DFT results

formula  symmetry  case  method  remark  result
intermetallic Zr3Ru2NiGa3  P-62m, hexagonal  (10-10)-oriented surface, 18.4 Å film  DFT-r2SCAN  -  specific surface energy 2.11 J/m²
Y3PdAg2  P4/mmm  (110) surface, 7.5 Å film  HSEsol  doubtful: it includes the strain energy of another functional's geometry  specific surface energy 1.14 J/m²
A15 Mo3Sn  Pm-3n  Be substituting for Sn, 1 in 8  DFT-HSE06  -  near-Fermi-level density of states (DOS, window half-width ≈ 0.4 eV) 0.435 states/eV per atom
intermetallic Sc2Ag3Ga2  C2/m, monoclinic  mercury on the gallium site, 1 in 8  r2SCAN+SOC  doubtful: it includes the strain energy of another functional's geometry  energy of substitution 0.65 eV
N4SiSnZn2  Pmn21, orthorhombic  (010)-oriented surface, 11.2 Å film  DFT-PBEsol  -  ionization energy 5.36 eV
intermetallic MnAl  Pm-3m, cubic  nickel on the aluminum site, 1 in 16  DFT-PBEsol  -  near-Fermi-level density of states (DOS, window half-width ≈ 0.4 eV) 1.014 states/eV per atom; electron spin polarization in an energy window around EF -67.43 %; total spin magnetic moment of the cell 31.34 Bohr magnetons; maximum local spin moment 2.027 Bohr magnetons
CN2Zr4  Imma, orthorhombic  -  MS1  doubtful: it includes the strain energy of another functional's geometry  mixing enthalpy with respect to Cmmm Zr4N3 and Cmmm Zr4C3 -19.34 meV/atom
potassium silver cadmium selenide KAgCdSe2  P-1, triclinic  lithium on the silver site (site 2 of 2), 1 in 6  DFT-PBEsol  -  theoretical largest energy gap near the Fermi level 1.510 eV; theoretical energy gap between occupied and unoccupied states 1.510 eV